PBEsol+DMFT predicts that rhombohedral TiP<sub>2</sub>S<sub>6</sub> (No. 146) has a largest lasting magnetic moment of any d shell in the paramagnetic regime of 0.000 Bohr magnetons and a largest instantaneous d-shell magnetic moment of 1.439 Bohr magnetons.